Compound & Space group & Case & Theory & Remark & Result \\
\hline
beta-Si3N4 & P63/m & C on Si's site next to Ti on Si's site, net spin 0 μB at charge 0 and 1 μB at charge -1, in a metastable form at charge -1 & HISS & such barriers missed their lab check, and real ones can be far lower & classical electron capture barrier at charge 0 from the configuration coordinate diagram 1.45 eV; Marcus barrier for electron capture in charge state 0 1.30 eV; hole capture barrier from Marcus theory (initial charge state -1) 2.37 eV \\
NiSi$_2$(111)/α-quartz SiO$_2$(0001) coincidence interface with Si and O terminations respectively, Cl on a Si site & - & one impurity atom per 0.88 nm², near-coincidence match of 7:4 surface cells, in-plane rotation 19.1°, misfit accommodated by straining SiO$_2$ 2.4% and 2.4% & DFT-r2SCAN & not checked against measurements; an idealized interface, with no sites tried inside the SiO2; the partner has distorted; the solute relaxes over 1 Å off that site & minimum segregation energy over all sites, relative to a substitutional site in bulk NiSi$_2$ (negative if bound) -3.28 eV \\
Mo$_3$Si & Pm$\bar{3}$n & nitrogen atoms inserted at random interstitial positions, concentration of 6.2 per 100 host sites & DFT-PBEsol & - & mass density 8.95 g/cc; relative volume difference from the pristine crystal with the same number of sites (uncertain by 0.5 percentage points or more) 3.9 % \\
CHCOH(a) → CCOH(a) + H(a) on the Ir(100) facet & - & - & optB88-vdW//rev-vdW-DF2 & not checked against measurements & ΔE$_{rxn}$ (species adsorbed separately) 0.45 eV \\
ZrHfO$_4$ & Pc & scandium–vacancy complex (ScHf–VO), polar orthorhombic phase, Hf and Zr in alternate (001) planes, charge 0, spin 1/2, on the O site with 2 Hf and 1 Zr at a mean 2.11 Å, about C1 symmetry, nucleus: Zr with 6 O at 2.02 to 2.22 Å, with the most spin & PBEsol on HSE06 geometries & the isotropic part lacks core polarization & ⁹¹Zr anisotropic hyperfine coupling constant b (A∥ = a + 2b) -10.6 MHz \\
monoclinic ZrO2 & P21/c & La on Zr's site next to a vacancy of O, charge 0, spin 1/2, on the O site with 3 Zr at a mean 2.09 Å, about C1 symmetry, nucleus: La with 7 O at 2.24 to 3.13 Å, part of the defect, 3.38 Å from the atom with the most spin & r²SCAN on HSE06 geometries & - & atomic spin population (Voronoi partitioning) 0.190 electrons \\
indium gallium oxide (amorphous, 2 In per 1 Ga) & - & Ga atom (bonded to 4 O; 3.48 Å from the defect) at interstitial H (charge -1; as H on metal; nearest metals Ga at 1.6 Å, In at 2.5 Å, In at 2.8 Å, In at 3.0 Å and Ga at 3.2 Å) & DFT-r2SCAN & not checked against measurements; a learned potential made the glass; usually not the lowest form at this charge; without the cell's charged background, about 0.2 eV higher per unit of positive charge; with the core hole its sign may differ & Ga 1s XPS binding energy shift (initial-state approximation) referenced to the mean of all Ga sites in the defect-free film 0.17 eV; initial-state chemical shift of the Ga 1s XPS binding energy from the same atom's defect-free value -0.22 eV \\
pristine GaN(10$\bar{1}$0) & - & ordered monolayer of the phosphonic acid C11H23O3P (R-PO(OH)2 → RPO3H* + H*, R = undec-10-enyl, H* on a surface anion), coverage 2.43 molecules nm⁻², 2 per surface cell & optB88-vdW on rev-vdW-DF2 geometries & not checked against measurements; protons moved, so the layer isn't quite the equation's product & monolayer formation energy per molecule from the uncoated substrate and the vapor (negative values favorable) -6.34 eV \\
rearranged form of fluorinated α-Al2O3(1-102), with terminal F and bridging F, after adsorbing 3.3 HF per nm² & - & removal of one surface atom as H2O(g), 1.22 nm² cell & RPBE//r²SCAN+rVV10 & not checked against measurements; a rebuilt layer, which a real surface needn't reach; an upper bound & ΔE$_{removal}$ at the most favorable site found, with any ligands drawn from the surface 1.94 eV \\
indium zinc oxide (amorphous, 5 In per 1 Zn) & - & O atom (bonded to 2 In and 2 Zn; 3.45 Å from the defect) at interstitial H (charge -1; as a hydroxyl; nearest metals Zn at 2.2 Å, In at 2.4 Å, In at 2.5 Å, In at 2.7 Å and In at 3.1 Å) & LAK on r²SCAN geometries & such values missed their lab check; a learned potential made the glass; the structure isn't a minimum in HSE06; it may ionize in a larger cell; metals trap two of the electrons, and in HSE06 such forms are almost never as stable as charge +1; includes a lasting rearrangement of the glass & electric quadrupole coupling constant C_Q of the O-17 nucleus 2.30 MHz \\
gaseous Ru(OAc)3 & - & name: tris(acetato)ruthenium & binary-encounter-Bethe (BEB) theory on G0W0 levels//ωB97X-D3(BJ) & not checked against measurements & 70 eV total electron ionisation (EI) cross-section 29.4 Å²; 100 eV total electron ionisation (EI) cross-section 29.6 Å²; 200 eV total electron ionisation (EI) cross-section 24.8 Å²; 500 eV total electron ionisation (EI) cross-section 15.2 Å²; 1000 eV total electron ionisation (EI) cross-section 9.38 Å² \\
Hf diffusion along the [1$\bar{1}$00] symmetric tilt boundary with a (11$\bar{2}$2) boundary plane in hcp Ru & - & - & DFT-PBEsol & the same calculation in r2SCAN missed its lab check & E$_m$(Hf_Ru–V_Ru) along [1$\bar{1}$00] 2.67 eV; E$_m$(Hf_Ru–V_Ru) along [11$\bar{2}$$\bar{3}$] 2.08 eV \\
AlI$_3$* dissociation to AlI$_2$* and I* on the Al/Ni-terminated NiAl(110) surface at a preadsorbed CO coverage of 8.5 nm⁻² & - & periodic surface cell of 0.94 square nanometres & r²SCAN+rVV10//rev-vdW-DF2 & the same calculation in rev-vdW-DF2 missed its lab check on clean surfaces' barriers; any barrier to entering the layer is left out & transition-state level on the energy profile, with the gas-phase reactant as zero 0.10 eV \\
gaseous Si(allyl)(OMe)3 & - & name: (allyl)trimethoxysilane & G0W0@ωB97X-D3(BJ)//ωB97X-D3(BJ) & - & binding energy of occupied level 13, counted from the highest, with levels of like energy grouped 15.7 eV; binding energy of occupied level 14, counted from the highest, with levels of like energy grouped 16.2 eV; binding energy of occupied level 15, counted from the highest, with levels of like energy grouped 16.6 eV; binding energy of occupied level 16, counted from the highest, with levels of like energy grouped 17.9 eV; binding energy of occupied level 17, counted from the highest, with levels of like energy grouped 18.6 eV \\
gallium zinc oxide (amorphous, 5 Ga per 1 Zn) & - & O atom (neighbours Ga at 1.79 Å (which has 4 O), Ga at 1.81 Å (4 O)), sample 3, generated by quenching, no defect introduced, smeared by 1 eV, energy axis anchored to the peak position measured for ZnO & LAK with a full core hole on r²SCAN geometries & such values missed their lab check; a learned potential made the glass & oxygen K-edge XAS onset (0.25 Mb cross-section threshold) 531.58 eV; O K-edge XAS centroid (528–548 eV) 538.28 eV; E$_{peak}$ (O K-edge XAS, peak 1 of 2) 533.5 eV; O K-edge XAS peak position (peak 2 of 2) 537.5 eV \\
HfO$_2$(001) (monoclinic, clean surface) & - & Cl atom (bonded to Al, and to 2 Hf of the surface; Cl-Al 2.26 Å, Cl-surface Hf 2.63 to 3.06 Å) of intact adsorbed AlCl3, at a coverage of 0.95/nm² & r²SCAN on r²SCAN+rVV10 geometries & the surface is metastable, as it has a lower form; at best metastable, as a reacted form is lower & Bader charge on Cl in the ground state -0.75 e; Bader charge on core-ionised Cl, counting the hole's positive charge -0.02 e; screening electrons gained by the adsorbate with the core hole (Bader count, which overstates charge transfer) 0.22 \\